{"formula": "A15 Nb3Ge", "sg": "Pm-3n", "case": "(100) surface", "xc": "r2SCAN meta-GGA", "surface energy [J/m2]": 2.2}
{"formula": "NaCaMgAlSi₄O₁₂ (11-1)", "sg": "C2", "xc": "r2SCAN meta-GGA", "surface energy [J/m2]": 1.4}
{"formula": "ordered Sn₀.₇₅Ge₀.₂₅ (102)", "sg": "P-4m2", "xc": "r2SCAN meta-GGA", "surface energy [J/m2]": 0.7}
{"formula": "Mn₃Pd₅Sn₂ (01-18)", "sg": "R-3m", "xc": "r2SCAN meta-GGA", "surface energy [J/m2]": 1.3}
{"formula": "NbNiGe (013)", "sg": "Pnma", "case": "spin-unpolarized", "xc": "r2SCAN meta-GGA", "surface energy [J/m2]": 2.2}
{"formula": "Ra₄Ta₄O₁₁ (100)", "sg": "P4/mmm", "xc": "r2SCAN meta-GGA", "surface energy [J/m2]": 1.0}
{"formula": "VCoB₃ (010)", "sg": "Cmcm", "case": "spin-unpolarized", "xc": "r2SCAN meta-GGA", "surface energy [J/m2]": 2.7}
{"formula": "LiIr₂Si (331)", "sg": "Fm-3m", "xc": "r2SCAN meta-GGA", "surface energy [J/m2]": 2.4}